DFT results

GGA-PBEsol gives Al self-diffusion along the Σ9 (221)[1-10] symmetric tilt grain boundary in fcc Al (remark: the same calculation in r2SCAN missed its lab check) a migration barrier of the Al vacancy (along [1-10]) of 0.27 eV, a migration barrier of the Al vacancy (along [11-4]) of 0.27 eV, a migration barrier of the Al self-interstitial (along [1-10]) of 0.23 eV and a migration barrier of the Al self-interstitial (along [11-4]) of 0.33 eV.